Compound; Symmetry; Case; Theory; Remark; Result
ScIn3Al2N6; P3m1, no. 156; under uniaxial strain of +4.5% in the [0001] direction; DFT-PBEsol; -; "strain energy 18.15 meV per atom; applied uniaxial stress (σ > 0 for tension) 9.992 GPa"
rocksalt barium selenide; -; +1.5% biaxial strain parallel to (001); DFT-PBE; -; "strain energy 3.981 meV per atom; direction-averaged in-plane stress σ_ip (positive for tension) 1.222 GPa"
CdZn2O3; Cm, no. 8; +3% strain along [100], no Poisson relaxation; CHGNet 0.3.0 (machine-learned potential); -; "strain energy 5.185 meV per atom; applied uniaxial stress (σ > 0 for tension) 4.131 GPa"
zincblende silicon carbide; -; [001]–[110] shear strain: +1.5%; PET-OMAD-S (machine-learned potential); -; "strain energy 1.612 meV per atom; shear stress 3.338 GPa"
ordered TaWGe1.5Si2.5; Pm, no. 6; +3.6% strain along [001], no Poisson relaxation; PET-OMAD-S (machine-learned potential); -; "strain energy 20.54 meV per atom; applied uniaxial stress (σ > 0 for tension) 11.94 GPa"
Ni3Al2; P4/mmm, no. 123; +0.75% biaxial strain parallel to (001); PET-OMat-S (machine-learned potential); -; "strain energy 0.425 meV per atom; direction-averaged in-plane stress σ_ip (positive for tension) 0.834 GPa"
ordered Cd0.75Zn0.25Te0.5Se0.5; Pm, no. 6; -2.25% biaxial strain parallel to (001); PET-OMat-S (machine-learned potential); -; "strain energy 6.668 meV per atom; direction-averaged in-plane stress σ_ip (positive for tension) -1.509 GPa"
ordered GaP0.5Sb0.25As0.25; Cm, no. 8; under biaxial strain of +2.4% in the (001) plane, other dimensions fixed; GFN1-xTB (tight binding); -; "strain energy 11.83 meV per atom; direction-averaged in-plane stress σ_ip (positive for tension) 3.078 GPa"
KLaTi2O6; Amm2, no. 38; +2% strain along [100], no Poisson relaxation; DFT-PBEsol; -; "strain energy 4.512 meV per atom; applied uniaxial stress (σ > 0 for tension) 6.308 GPa"
LiH2OCl; Cmcm, no. 63; +1.5% biaxial strain parallel to (100); DFT-PBE; -; "strain energy 0.856 meV per atom; direction-averaged in-plane stress σ_ip (positive for tension) 0.775 GPa"
LaYTe6; Amm2, no. 38; +1% biaxial strain parallel to (001); PBE+D3(BJ); -; "strain energy 2.788 meV per atom; direction-averaged in-plane stress σ_ip (positive for tension) 1.383 GPa"
WS2; -; sheet, +3% biaxial strain in its plane; PET-MAD-S 1.6 (machine-learned potential); -; "strain energy 32.70 meV per atom; mean in-plane 2D stress (positive = tensile) 5.571 N/m"
iron oxychloride; P2/c, no. 13; -1.5% strain along [100], no Poisson relaxation; HSE03; doubtful: it includes the strain energy of another functional's geometry; strain energy -0.221 meV per atom
ordered Ga0.4Al0.6P0.2Sb0.8; R3m, no. 160; -1% biaxial strain parallel to (0001); PET-OMat-S (machine-learned potential); -; "strain energy 2.127 meV per atom; direction-averaged in-plane stress σ_ip (positive for tension) -1.211 GPa"
pyrochlore La2Ti2O7; Fd-3m; -3% uniaxial strain along [110]; PET-OMAD-S (machine-learned potential); -; "strain energy 7.105 meV per atom; applied uniaxial stress (σ > 0 for tension) -5.937 GPa"
ordered Ta0.6Nb0.4Ru; P2/m, no. 10; [001]–[010] shear strain: +4.5%; PET-OMat-S (machine-learned potential); -; "strain energy 10.27 meV per atom; shear stress 4.518 GPa"